DFT results

We ran r²SCAN on trigonal Fe6BSi2 in No. 157 and found that its near-Fermi-level density of states (DOS, window half-width ≈ 0.4 eV) is 0.421 states/eV per atom, its spin polarization near the Fermi level is -54.01 % and its largest local spin magnetic moment μ_spin is 2.486 Bohr magnetons.

We ran OFR2 on tetragonal BaMgO2 (barium magnesium oxide) in No. 129 (remark: doubtful) and found that its harmonic average of the effective mass of holes over crystal directions is 1.516 m₀.

When tetragonal WCo2Ni intermetallic in No. 119 is calculated with PBEsol, the lowest q = 0 optical phonon frequency ν_opt (minus sign if imaginary) is 176.2 cm⁻¹.

When an indium-on-zinc substitution in tetragonal MgHg2Zn2Se5 (magnesium mercury zinc selenide) in No. 119 (site fraction 1/10) is calculated with PBEsol (remark: doubtful), the ΔE_sub is 0.67 eV.